Simulation summary

At the r²SCAN level, Si2Sn [#119] (at 2 GPa) shows a calculated smallest direct gap of 0.431 eV. According to N12-SX, BrClF4HfK2 [#8] (at 6 GPa) has a calculated electronic band gap of 6.47 eV. At the r2SCAN+SOC level, Cu2HgSSeSnTe2 [#1] (remark: doubtful: it includes the strain energy of another functional's geometry) shows an E_f of -0.27 eV/atom. In experiments on AgGaSe2 (I-42d), the formation enthalpy is -239.4 kJ/mol, or -0.6203 eV/atom (298 K, EMF). At the DFT-LDA level, chalcopyrite AgGaSe2 [I-42d] shows an E_f of -0.40 eV/atom. According to GGA-PBEsol, As3Cs4Mg2PPb2 [#42] has a calculated electronic band gap of 0.00 eV. According to HSE06+D3, BrCl2La [#166] has a mass per unit volume of 4.278 g/cc, an average distance from each atom to its closest neighbor of 2.961 Å, an a of 4.902 Å, a cell parameter along the c axis of 32.42 Å and a mean distance between the Cl site and its first-shell neighbors of 3.095 Å. At the PET-MAD-S 1.6 (machine-learned potential) level, MoRh [P-6m2] shows a lowest zone-center optical phonon frequency (negative if imaginary) of 156.1 1/cm. At the HSE level, Ti2SSeTe2 [R3m] (remark: doubtful: it includes the strain energy of another functional's geometry) shows an E_f of -1.00 eV/atom. At the GGA-PBEsol level, Al3In3N5Sb [#8] shows a cell volume per atom of 14.9 Å³ per atom. According to GGA-PBEsol, CoPdSi2 [#26] (on the lattice of IrPdSi2) has an electron-phonon coupling parameter of 0.340 and an electron mean free path at 300 K of 5.851 nm. According to GGA-PBEsol, BeCd4Se5 [#160] has a C13 of 40.38 GPa, a C33 of 102.4 GPa, a C44 of 14.85 GPa, a Poisson's ratio νH in the Hill approximation of 0.365, a vL (polycrystal) of 3.715 km s⁻¹ and a transverse acoustic velocity vT in polycrystalline form of 1.712 km s⁻¹. At the GGA-PBEsol level, BaNi3 [#166] (+2% uniaxial strain along [0001], other dimensions held) shows a lowest zone-center optical phonon frequency (negative if imaginary) of 46.47 1/cm. At the r²SCAN level, MgNScZr2 [#123] shows an a of 4.521 Å, a cell parameter along the c axis of 4.482 Å, a mass per unit volume of 4.816 g/cc, an average distance from each atom to its closest neighbor of 2.437 Å, a minimum first-shell coordination distance d_min of Mg of 3.183 Å and a longest Mg bond length in the first coordination shell of 3.197 Å. At the HSE level, W2Mo4CoRu3 [Amm2] (remark: doubtful: the cell and its end members may not have kept one structure) shows a ΔH_mix relative to WMo2Co2 (I4mm) and WMo2Ru2 (I4mm) of -86.10 meV atom⁻¹. According to GGA-PBEsol, AlCTaZr [#187] has a C33 of 275.9 GPa, a C44 of 122.0 GPa, a Poisson's ratio νH in the Hill approximation of 0.232, a vL (polycrystal) of 6.113 km s⁻¹, a transverse acoustic velocity vT in polycrystalline form of 3.610 km s⁻¹ and a Debye temperature from elastic constants of 479.0 K. According to r2SCAN+D3(BJ), AlB2N3 [#36] (at 8 GPa) has a cell volume per atom of 7.0 Å³ per atom.